DFT results

TiSi(001)/Si(111) contact with Te dopant atoms on interfacial Si sites, incorporated dose: 1.95x10^14 at/cm2; r²SCAN (remark: the contact is strongly strained; a lone dopant may differ; an idealized interface; this method failed its lab check); E_rel (Si site, TiSi interior, main interface site = 0) 1.17 eV
I-42d AgGaS2(110) on I-42d MgSiAs2(110); r2SCAN+rVV10 (remark: not checked against measurements); valence band offset Ev(AgGaS2) − Ev(MgSiAs2) -0.48 eV; conduction band offset Ec(AgGaS2) − Ec(MgSiAs2) -0.35 eV